Simulation summary

Al(CH3)Cl2 adspecies on the Al termination of CuAl2(001) (theta phase)
functional: rev-vdW-DF2
shortest bond between an Al atom of the adsorbate and an Al atom of the surface: 2.56 Å
shortest Cl-Al distance (adsorbate Cl, surface Al): 2.41 Å
intra-adsorbate Al–C bond length: 1.96 Å
intra-adsorbate C–H bond length: 1.10 Å
d_max(Al-Cl) within the adsorbate: 2.35 Å

amorphous InGaZnO4 of low density (4.75 g/cm³), O atom (bonded to 1 In, 1 Ga and 1 Zn; 3.18 Å from the defect) at an O vacancy (charge 0; the missing O was bonded to 2 In and 1 Ga; nearest metals Ga at 1.6 Å, In at 1.8 Å, In at 2.4 Å, Ga at 3.4 Å and In at 3.6 Å)
functional: DFT-r2SCAN
remark: such values missed their lab check; a learned potential made the glass
¹⁷O quadrupolar coupling constant C_Q: 5.01 MHz
EFG asymmetry parameter η: 0.17

bare (110) face of tungsten, reaction TaCl5 → TaCl4* + Cl* at a full inhibitor layer of butanethiol (bound by BuSH → C4H9* + S* + ½ H2; 2.7 per nm²), less one molecule per cell,, slab cell with a surface area of 1.48 nm²
functional: rev-vdW-DF2//r²SCAN+rVV10
remark: not checked against measurements; the inhibitors move aside, over an unknown barrier
reaction energy from the separated reactants to the adsorbed products: -2.79 eV

one Au atom on suspended single-layer 1H-MoTe2 with two vertically aligned Te vacancies, one per face, adatom at its adsorption site, supercell with 61 sheet atoms
functional: HSE06+rVV10 on r²SCAN+rVV10 geometries
HOMO energy relative to the vacuum level on the atom's side: -4.99 eV
lowest unoccupied molecular orbital (LUMO) energy with respect to the vacuum on the atom's side of the sheet: -3.81 eV

amorphous InZnO_x (In/Zn = 1/5), O atom (bonded to 4 Zn; 3.79 Å from the defect) at interstitial H (charge +1; as a hydroxyl; nearest metals Zn at 2.5 Å, Zn at 2.5 Å, Zn at 2.5 Å, Zn at 2.6 Å and Zn at 2.7 Å)
functional: LAK on r²SCAN geometries
remark: such values missed their lab check; a learned potential made the glass
¹⁷O quadrupolar coupling constant C_Q: 2.04 MHz

hydrogenated a-Si containing 10 atomic percent hydrogen (represented by H12Si108), one CH4 molecule, at one cell's bottleneck, in a ring of 11 Si atoms, centred 0.84 Å from the nearest atom of the undisturbed glass, closest contact H to H 1.86 Å, at the transition state
functional: r²SCAN+rVV10
remark: a learned potential made the glass
Bader charge q_mol of the molecule: -0.10 e
longest intramolecular bond length: 1.088 Å
displacement of the most displaced atom of the amorphous host: 1.56 Å
strain energy stored in the glass: 1.64 eV

acid dissociation [Zn(NH2OH)(H2O)5]²⁺ ⇌ [Zn(NH2OH)(OH)(H2O)4]⁺ + H⁺ in water, ligand, in any protonation state: hydroxylamine
functional: PBE0-D3(BJ)/SMD//B3LYP-D4 with no outer waters and a literature proton hydration energy
remark: the same calculation in ωB97M-V/SMD missed its lab check; the method's mean absolute error on like measurements is 4.1 log units; a structure keeps a stray imaginary mode
acid dissociation exponent at 25 °C: 7.6

substitutional O on the N site at the 180° domain wall lying in the (10-10) plane of wurtzite AlN, zigzag IDB*, -2% biaxial strain perpendicular to c, q = +1, 92 Å² of wall per defect, moving wall constrained to stay flat
functional: r²SCAN on r²SCAN+rVV10 geometries
remark: not checked against measurements
domain-wall propagation barrier in the absence of the defect, at equal wall area: 3.798 eV

4H-SiC, vacancy–phosphorus defect pair (VSi–PSi), 4H polytype, charge -3, on the Si site with 4 C at 1.88 to 1.89 Å and the Si site with 4 C at 1.89 to 1.90 Å, atom: C with 3 Si at 1.77 Å, 2.1 Å from the defect
functional: PBEsol ΔSCF on r²SCAN geometries
remark: such values missed their lab check
C 1s core-level shift relative to the same site in the perfect crystal: -2.89 eV
C 1s core-level shift with respect to the site-averaged pristine bulk value: -2.92 eV

Ag(S2O3)(H2O)⁻ (aq), linear, singlet, ligand bound by 1 S; ligand, in any protonation state: thiosulfate
functional: B3LYP-D4/C-PCM with no outer waters
r(Ag–S_lig): 2.357 Å
Ag–OH2 bond length: 2.211 Å

a 5-atom Cu cluster on monolayer 1T-HfS2, lowest flat-lying form
functional: r²SCAN+rVV10
remark: the flat form isn't level
shortest intracluster Cu–Cu distance: 2.33 Å
shortest bond length to surface S: 2.18 Å
Bader charge transfer from the cluster to the support (positive when the cluster loses electrons): 1.17 e
cluster net spin magnetic moment from Hirshfeld analysis: 0.0 μB
cluster adhesion energy referenced to the unrelaxed gas-phase cluster in its supported shape (positive means bound): 4.72 eV

zinc blende AlN with Zn on 6.25% of the cation sites and W on 2.08% of the cation sites, stress-free, one quasi-random Al44Zn3WN48 cell
functional: DFT (LDA)
remark: not checked against measurements
relative energy with respect to the wurtzite phase: 26.2 meV per formula unit